Simulation summary

Q: What does optB88-vdW give for HfSSe [P3m1, #156]?
A: The bulk modulus is 40 GPa.

Q: What does PET-OMat-S+D3(BJ) (machine-learned potential) give for In2GaAlSb4 [P-4m2, #115]?
A: The bulk modulus is 45 GPa.

Q: What does SevenNet-l3i5 (machine-learned potential) give for Rb2Hf2O5 [P4/mmm, #123]?
A: The bulk modulus is 90 GPa.

Q: What does PET-MAD-S 1.6 (machine-learned potential) give for ZrTa3Si4 [Pm, #6]?
A: The bulk modulus is 186 GPa.

Q: What does PET-OMAD-S (machine-learned potential) give for TaNbSe3 [P21/m]?
A: The bulk modulus is 85 GPa.

Task: estimate the DFT (PBEsol) result for Ga3PAs2 [Imm2, #44].
Answer: bulk modulus 74 GPa

Task: estimate the PET-OMat-S (machine-learned potential) result for Ni2SeS [P-6m2, #187].
Answer: bulk modulus 119 GPa

Task: estimate the MACE-MPA-0 (machine-learned potential) result for LaY2ScO6 [R3, #146].
Answer: bulk modulus 129 GPa